DFT results

Formula, Symmetry, Method, Pb–neighbour distance averaged over the 8 closest atoms [Å]
SrPbCuO2F2, Cmcm, r2SCAN meta-GGA, 2.586
Cu2PbSr3O4F4, "Amm2, No. 38", r2SCAN meta-GGA, 2.594